DFT results

r2SCAN+rVV10 with HSE06 band edges run on ordered Mg0.5Zn0.5Se (space group P-4m2, tetragonal), Hf_Zn center, an ordered alloy, in the growth that favours it most, with chemical potentials relative to the elements of -1.33 eV for Hf and -0.01 eV for Zn (remark: not checked against measurements) finished: formation energy E_f of the defect with charge +2 for a Fermi level at the top of the valence band = -1.74 eV, formation energy E_f of the defect with charge +1 for a Fermi level at the top of the valence band = 0.23 eV, formation energy E_f of the defect with charge 0 for a Fermi level at the top of the valence band = 2.85 eV, formation energy E_f of the defect with charge -1 for a Fermi level at the top of the valence band = 5.96 eV, formation energy for EF in the middle of the band gap = 1.21 eV
r2SCAN+rVV10 with HSE06 band edges run on BiSbTe3 (space group P2/m, monoclinic), Se_Te center, an ordered alloy, on the 1e site with 2 Sb + 4 Bi neighbours at a mean 3.23 Å, in the growth that favours it most, with chemical potentials relative to the elements of -0.37 eV for Se and 0 eV for Te (remark: an unsure finite-size correction; not checked against measurements) finished: formation energy E_f of the defect with charge 0 for a Fermi level at the top of the valence band = 0.12 eV, formation energy for EF in the middle of the band gap = 0.12 eV
r2SCAN with HSE06 band edges run on tetragonal PbTiO3 (space group P4mm, tetragonal), Mo_i center, in the growth that favours it most, with chemical potentials relative to the elements of -1.07 eV for Mo (remark: a lower state may be missing; not checked against measurements) finished: formation energy E_f of the defect with charge +1 for a Fermi level at the top of the valence band = 2.60 eV, formation energy E_f of the defect with charge 0 for a Fermi level at the top of the valence band = 4.81 eV
r2SCAN with HSE06 band edges run on ordered Mg0.25Zn0.75Se (space group P-43m, cubic), Ir_Mg center, an ordered alloy, in the growth that favours it most, with chemical potentials relative to the elements of 0 eV for Ir and -2.32 eV for Mg (remark: an unsure finite-size correction; not checked against measurements) finished: formation energy E_f of the defect with charge +3 for a Fermi level at the top of the valence band = 0.87 eV
r2SCAN with HSE06 band edges run on rhombohedral BaTiO3 (space group R3m, rhombohedral), Rh_Ti center, in the growth that favours it most, with chemical potentials relative to the elements of -0.9 eV for Rh and -8.59 eV for Ti (remark: a lower state may be missing; not checked against measurements) finished: formation energy E_f of the defect with charge +3 for a Fermi level at the top of the valence band = -1.89 eV
r2SCAN+rVV10 with HSE06 band edges run on rock-salt PbSe (space group Fm-3m), Cl on Se's site, in the growth that favours it most, with chemical potentials relative to the elements of -2.19 eV for Cl and -1.33 eV for Se (remark: not checked against measurements) finished: formation energy E_f of the defect with charge +1 for a Fermi level at the top of the valence band = -0.41 eV, formation energy for EF in the middle of the band gap = -0.05 eV
r2SCAN+rVV10 with HSE06 band edges run on 2H-MoSe2, Ni_Mo center, in the growth that favours it most, with chemical potentials relative to the elements of -0.5 eV for Ni and -1.7 eV for Mo (remark: the defect may not keep this charge in a larger cell; not checked against measurements) finished: formation energy E_f of the defect with charge +2 for a Fermi level at the top of the valence band = 2.94 eV, formation energy E_f of the defect with charge -3 for a Fermi level at the top of the valence band = 6.16 eV, formation energy E_f of the defect with charge -4 for a Fermi level at the top of the valence band = 7.88 eV
r2SCAN with HSE06 band edges run on YAG (Y3Al5O12) (space group Ia-3d), Sr on Y's site, in the growth that favours it most, with chemical potentials relative to the elements of -5.14 eV for Sr and -8.05 eV for Y (remark: not checked against measurements) finished: formation energy E_f of the defect with charge -1 for a Fermi level at the top of the valence band = 3.39 eV, formation energy for EF in the middle of the band gap = 0.26 eV
r2SCAN with HSE06 band edges run on Aurivillius-phase SrBi2Ta2O9 (space group Cmc2_1, orthorhombic), Na_Sr center, in the growth that favours it most, with chemical potentials relative to the elements of -2.58 eV for Na and -6.09 eV for Sr (remark: not checked against measurements) finished: formation energy E_f of the defect with charge +1 for a Fermi level at the top of the valence band = 1.06 eV, formation energy E_f of the defect with charge -1 for a Fermi level at the top of the valence band = 2.13 eV, formation energy for EF in the middle of the band gap = 0.25 eV
r2SCAN+rVV10 with HSE06 band edges run on ordered Ga0.5Al0.5Sb (space group P-4m2, tetragonal), Y_Ga center, an ordered alloy, in the growth that favours it most, with chemical potentials relative to the elements of -2.4 eV for Y and 0 eV for Ga (remark: not checked against measurements) finished: formation energy E_f of the defect with charge +2 for a Fermi level at the top of the valence band = 2.85 eV, formation energy E_f of the defect with charge 0 for a Fermi level at the top of the valence band = 2.15 eV, formation energy E_f of the defect with charge -2 for a Fermi level at the top of the valence band = 5.26 eV, formation energy for EF in the middle of the band gap = 2.15 eV
r2SCAN with HSE06 band edges run on alpha-Si3N4, Mn_i center, in the growth that favours it most, with chemical potentials relative to the elements of -0.26 eV for Mn (remark: a lower state may be missing; not checked against measurements) finished: formation energy E_f of the defect with charge -3 for a Fermi level at the top of the valence band = 20.11 eV
r2SCAN with HSE06 band edges run on ordered Ga0.125Al0.875N (space group Cm, monoclinic), Sr_Ga center, an ordered alloy, in the growth that favours it most, with chemical potentials relative to the elements of -1.28 eV for Sr and -0.27 eV for Ga (remark: not converged with the cell's size; not checked against measurements) finished: formation energy E_f of the defect with charge -1 for a Fermi level at the top of the valence band = 6.83 eV, formation energy for EF in the middle of the band gap = 4.22 eV
r2SCAN with HSE06 band edges run on GaAl3P4 (space group P-43m), Ni on Ga's site, an ordered alloy, in the growth that favours it most, with chemical potentials relative to the elements of -0.66 eV for Ni and -0.74 eV for Ga (remark: not checked against measurements) finished: formation energy E_f of the defect with charge +2 for a Fermi level at the top of the valence band = 2.22 eV, formation energy E_f of the defect with charge 0 for a Fermi level at the top of the valence band = 1.90 eV, formation energy E_f of the defect with charge -1 for a Fermi level at the top of the valence band = 2.97 eV, formation energy E_f of the defect with charge -2 for a Fermi level at the top of the valence band = 4.99 eV, formation energy for EF in the middle of the band gap = 1.82 eV
r2SCAN with HSE06 band edges run on Si2CN4 (space group Aea2, orthorhombic), Se_N center, on the 8b site with 1 C neighbours at a mean 1.21 Å, with chemical potentials relative to the elements of 0 eV for Se and 0 eV for N (remark: the host itself is unstable; the chemical potentials are unsure; not converged with the cell's size; not checked against measurements) finished: formation energy E_f of the defect with charge +1 for a Fermi level at the top of the valence band = 0.57 eV, formation energy E_f of the defect with charge 0 for a Fermi level at the top of the valence band = 3.07 eV, formation energy E_f of the defect with charge -1 for a Fermi level at the top of the valence band = 6.70 eV, formation energy for EF in the middle of the band gap = 3.07 eV
r2SCAN+rVV10 with HSE06 band edges run on zincblende InSb (space group F-43m, cubic), Pt_i center, in the growth that favours it most, with chemical potentials relative to the elements of -1.27 eV for Pt (remark: an unsure finite-size correction; a lower state may be missing; the defect may not keep this charge in a larger cell; not checked against measurements) finished: formation energy E_f of the defect with charge +3 for a Fermi level at the top of the valence band = 3.09 eV, formation energy E_f of the defect with charge +2 for a Fermi level at the top of the valence band = 2.47 eV, formation energy E_f of the defect with charge +1 for a Fermi level at the top of the valence band = 2.31 eV
r2SCAN+rVV10 with HSE06 band edges run on ordered GeSe0.75S0.25 (space group P-1, triclinic), Re_Ge center, an ordered alloy, on the 2i site with 1 S + 2 Se neighbours at a mean 2.53 Å, with chemical potentials relative to the elements of 0 eV for Re and 0 eV for Ge (remark: not checked against measurements) finished: formation energy E_f of the defect with charge +2 for a Fermi level at the top of the valence band = 1.81 eV, formation energy E_f of the defect with charge +1 for a Fermi level at the top of the valence band = 1.75 eV, formation energy E_f of the defect with charge 0 for a Fermi level at the top of the valence band = 1.96 eV, formation energy E_f of the defect with charge -1 for a Fermi level at the top of the valence band = 2.49 eV, formation energy for EF in the middle of the band gap = 1.77 eV